| compound | symmetry | case | functional | result |
|---|---|---|---|---|
| tetragonal InCuMg2S4 | I-42m | - | r2SCAN+D4 | average electron effective mass 0.23 mₑ |
| tetragonal Ba2As | I4/mmm | As-site Pb (PbAs), 1 in every 10 substituted | PET-OMAD-S (machine-learned potential) | substitution energy E_sub 1.3 eV |
| rhombohedral ordered Ba0.5Sr0.5Te | R3m | (11-20) surface plane, 9.4 Å thick layer | r2SCAN | calculated band gap Eg 2.2 eV |
| tetragonal AlNi8 | I4/mmm | - | PET-OMat-S (machine-learned potential) | Hill shear modulus 87.12 GPa; modulus of elasticity (Hill average) 227.7 GPa; elastic stiffness constant C11 342.1 GPa; elastic stiffness constant C12 85.07 GPa; elastic stiffness constant C13 162.3 GPa; elastic stiffness constant C33 263.6 GPa |